formula; case; functional; remark; decadic logarithm of the uptake rate ratio r(Cu(111))/r(SiOCH) at 150 °C; decadic logarithm of the uptake rate ratio r(Cu(111))/r(SiOCH) at 250 °C; decadic logarithm of the uptake rate ratio r(Cu(111))/r(SiOCH) at 350 °C
clean Cu(111) vs. SiOCH modelled as methylated a-SiO2 with 2.8 Si-CH3/nm² and 1.4 OH/nm²; initial uptake of bis(cyclopentadienyl)cobalt with no inhibitor, precursor at 10 Pa; transition-state theory on optB88-vdW//r²SCAN+rVV10 (no better than guessing on published processes); "r2SCAN+rVV10 missed its lab check on sticking probabilities; first steps on ideal surfaces, not a film's selectivity; one patch of a glass that a learned potential made; the slab may have a lower form; this approach missed its lab check on selectivity; uptake on Cu(111) may be too high"; 6.9; 4.5; 3.0